Simulation summary

When CsNaSi2O5 in Pna21 is calculated with r²SCAN, the number of 5p electrons per cesium atom in filled states is 5.9, the occupied Cs 5p band center relative to the valence band maximum is -6.22 eV, the number of 3p electrons per silicon atom in filled states is 0.9, the occupied Si 3p band center relative to the valence band maximum is -4.48 eV, the number of 2p electrons per oxygen atom in filled states is 5.2 and the occupied O 2p band center relative to the valence band maximum is -2.39 eV.

When La10ZnSi5 in Fmm2 is calculated with r²SCAN, the maximum ρλ over the transport axes is 49.2 ×10⁻¹⁶ Ω m² and the current spin polarization is 17 %.